Q: What does rev-vdW-DF2 give for cleavage of fluorine from surface-bound SiF₃CH₃, with SiF₂CH₃ and F both staying adsorbed, on tetragonal WSi₂(112) terminated by silicon?
A: The Si-F separation at the saddle point for the dissociating bond is 1.82 Å, the absolute value of the transition-state imaginary frequency, frozen slab is 154 cm-1, the Q_ads^TS (Bader, net) is -0.41 e and the zero-point energy correction to the forward activation energy is -0.04 eV.